Calculated properties

Task: estimate the PBEsol ΔSCF on r²SCAN+rVV10 geometries result for an N atom (bonded to 2 C and Zr) of intact adsorbed ZrCp(NMe2)3 on bare α-Al2O3(0001) (coverage 0.73 per nm²) (remark: not checked against measurements; partly dissociated, with a bond stretched by over 18%; at best metastable, as a reacted form is lower).
Answer: N 1s CLS w.r.t. N coordinated to 2 C and 1 Zr in the free CpZr(NMe2)3 molecule -0.05 eV

Task: estimate the PBEsol on r²SCAN geometries result for Ni diffusing by the vacancy mechanism in tantalum disilicide (TaSi2) (space group P6_222, hexagonal) (substitutional on the Si site, paired with V_Si) (remark: not checked against measurements).
Answer: binding energy of the solute–vacancy pair (positive values mean binding) -0.14 eV

Q: What does HSE06 at r²SCAN's lattice give for the (C_Si–C_O) defect complex in low quartz (silicon dioxide) (C1 geometry, q = +1)?
A: The average distance to 2 neighbouring O atoms from the defect C whose closest O is nearer is 1.273 angstrom and the C–O bond length (3rd shortest at the defect) is 1.336 angstrom.

Task: estimate the ωB97M-V//ωB97X-D3(BJ) result for the Fe(PF3)2⁻ + PF3 dissociation channel of gas-phase Fe(PF3)3⁻ (remark: not checked against measurements; a ground state's spin is unsure).
Answer: dissociation energy D_0 1.89 eV

Q: What does RPBE on r²SCAN geometries give for Ru-for-W substitution in amorphous Ta40W35Si25 (avg. over sites) (remark: not checked against measurements; a learned potential made the glass; only 2 sites gave a value)?
A: The substitution energy relative to bulk Ru and bulk W is -0.81 eV.

Q: What does HSE06 (partly with r²SCAN force constants) + T-matrix and Boltzmann transport give for the point defect In_Al in zinc-blende aluminium phosphide (neutral charge state, defect density 1×10²⁰ cm⁻³) (remark: the same calculation in r2SCAN missed its lab check)?
A: The phonon thermal conductivity at 200 K is 64.9 W/m-K, the phonon thermal conductivity at 400 K is 37.4 W/m-K and the phonon thermal conductivity at 600 K is 26.4 W/m-K.

Q: What does HSE06 on r²SCAN geometries give for an In atom (neighbours O at 2.06, 2.11, 2.16, 2.25 and 2.32 Å; H at 1.89 Å; nearest metal In at 3.26 Å; 1.89 Å from the defect) at interstitial H (charge -1; as H on metal; nearest metals In at 1.9 Å, In at 2.0 Å, Ga at 3.0 Å, In at 3.1 Å and In at 3.4 Å) in a-InGaO (In:Ga = 3:1) (remark: such values missed their lab check, which had only other elements; a learned potential made the glass; usually not the lowest form at this charge; includes a lasting rearrangement of the glass)?
A: The ¹¹⁵In NMR quadrupolar coupling parameter C_Q is 200 MHz and the electric field gradient asymmetry parameter is 0.47.

Q: What does ωB97M-V//ωB97X-D3(BJ) give for Cl⁺ elimination from CF2Cl⁺ in vacuum to yield CF2 (remark: not checked against measurements)?
A: The dissociation energy D_0 is 6.62 eV.

Q: What does r²SCAN+rVV10//rev-vdW-DF2 give for MoOF on Mo(321) (remark: the same calculation in rev-vdW-DF2 missed its lab check on binding energies)?
A: The free energy of adsorption with harmonic vibrational contributions at 200 °C and 10 Pa is -5.05 eV, the free energy of adsorption with harmonic vibrational contributions at 300 °C and 10 Pa is -4.75 eV and the free energy of adsorption with harmonic vibrational contributions at 400 °C and 10 Pa is -4.46 eV.

Task: estimate the RPBE//rev-vdW-DF2 result for bond scission in adsorbed CHCCHC to give 2 CHC* on Ir(211).
Answer: activation energy (E_a) relative to the adsorbed reactant state 1.35 eV

Q: What does r²SCAN+rVV10 on rescaled rev-vdW-DF2 geometries give for a substitutional nitrogen impurity on a host site 3.9 Å below the stepped (10-15) face of ruthenium (N moves off-site on relaxation) (remark: the same calculation in rev-vdW-DF2 missed its lab check on pure metals)?
A: The substitutional impurity formation energy (μ_N set by gaseous NH3 minus 3/2 H2, μ_Ru by bulk solid Ru) is 3.78 eV.

Q: What does r²SCAN with HSE06 band edges give for the point defect P_As in aluminium arsenide (AlAs) (at the chemical-potential limit giving the lowest formation energy, Δμ(P) = -0.24 eV, Δμ(As) = 0 eV (elemental references)) (remark: not checked against measurements)?
A: The formation energy (charge 0, Fermi level at VBM) is 0.04 eV and the formation energy ΔE_f with the Fermi level at the center of the bandgap is 0.04 eV.

Task: estimate the DFT-r2SCAN result for W diffusing by the vacancy mechanism in nickel monoaluminide (NiAl) (space group Pm-3m, cubic) (substitutional on the Ni site, paired with V_Ni).
Answer: magnetic moment of W at the transition state 0.0 Bohr magnetons, relaxation volume ΔV_rel at the transition state 12.3 Å3, minimum W-Al distance at the transition state 2.53 angstrom and minimum W-Ni distance at the transition state 2.81 angstrom

Task: estimate the r²SCAN+rVV10//rev-vdW-DF2 result for CH3CH(ads) → CH3(ads) + CH(ads) on Rh(111) (remark: not checked against measurements; the slab's lower magnetic state isn't used).
Answer: energy of reaction with all species adsorbed separately -0.31 eV

Task: estimate the r²SCAN + dilute-defect thermodynamics with r²SCAN vibrations result for the point defect Vac_Zr in Zr3Al (space group Pm-3m, cubic) (remark: this method missed its lab check on diffusion in compounds).
Answer: log10 of the equilibrium defect concentration per lattice site at 400 °C in the stoichiometric crystal -15.4, log10 of the equilibrium defect concentration per lattice site at 400 °C with 0.2 at.% excess Al -14.7 and log10 of the equilibrium defect concentration per lattice site at 400 °C with 0.2 at.% excess Zr -16.1

Task: estimate the r²SCAN+rVV10 result for HfCp(NMe2)3 adsorbed on bare MgO(100) (coverage 0.71 per nm², intact) (remark: not checked against measurements).
Answer: adsorption energy, defined as E(adsorbate/surface) − E(surface) − E(free adsorbate) -0.95 eV